First-principles data

ZrPd₃Si₂ (space group P6/mmm) was studied in r²SCAN (remark: without LO-TO splitting), where its highest-frequency Γ mode without LO–TO splitting equals 402 1/cm.